- HfPtS₂Se₂ in Pm, no. 6, Br_{Se} center (next to 2 Hf and 1 Pt), 1 in 8: PET-OMat-S+D3(BJ) (machine-learned potential) ΔE_sub -0.48 eV
- CHfN₂Ti₂ in I4/mmm, no. 139, Se_{C} center, 1 in 5: DFT-PBEsol ΔE_sub 3.44 eV